Calculated properties

Formula; Symmetry; Theory; Remark; Calculated electronic band gap [eV]; observed
LiCaBO3; Pbca; HSE06; -; 7.04; -
CaBi2O5; Pbca; HSE06; -; 1.67; -
LiMgAlH6; P321; r²SCAN; -; 4.06; -
ZnBeTe2; I-42d; GW (G0W0 from HSE06); -; 3.32; -
dimorphite (As4S3); -; HSE06; -; 2.71; -
bloedite (Na2Mg(SO4)2·4H2O); -; HSE06; -; 7.40; -
Mg6SiO8; Fm-3m; an optimally tuned hybrid; -; 8.56; -
Ir3Si; I4/mcm; HSE06; -; 0.00; -
NaCaMgAlSi4O12; C2; HSE06; -; 7.14; -
MgFeTi4O10; Amm2; HSE06; -; 2.04; -
AgInTeSe; I212121; HSE06; -; 0.94; -
Cu2Ga2TeS3; C2; r2SCAN+rVV10; -; 1.00; -
Sr2Nb2O7; Cmc21; HSE06; -; 4.19; band gap 3.9 eV (layered perovskite)
Rb2Ba(CO3)2; R-3m; HSE06; -; 5.35; -
NbBO4; I41/amd; HSE06; -; 4.29; -
TmCoBr; P-3m1; r2SCAN+rVV10; 4f levels left out; 0.00; -
Sr(OH)2; Pnma; HSE06; -; 5.92; -
Ce2Rh4Pt2B; I4/mmm; r²SCAN; -; 0.00; -
NaSnF5; C2/c; HSE06; -; 6.96; -
AlSiCN; Pca21; HSE06; -; 4.30; -
ScAsS4; P-1; HSE06; -; 2.13; -
Fe7Al; Fm-3m; r²SCAN; -; 0.00; -
cubic CdS; F-43m; GW (G0W0 from r2SCAN); -; 2.31; band gap 2.48 eV (cubic)
NaSb; P21/c; HSE06; -; 0.89; band gap 0.82 eV
GdB; R-3m; r²SCAN; -; 0.00; -
GaF3; R-3c; HSE06; -; 7.75; band gap 9.8 eV
Ti3GeO8; Cmmm; r²SCAN; -; 1.96; -
Mn5Fe; Cmmm; r²SCAN; -; 0.00; -
Ga2SiS; P-3m1; TASK; -; 0.00; -
SnGeO4; Cmmm; r2SCANh; -; 2.91; -
Na4SnS4; P-421c; HSE06; -; 3.20; Na4SnS4 (tetragonal, second modification): band gap 3.25 eV
CaNi2P4; Fddd; r²SCAN; -; 0.00; -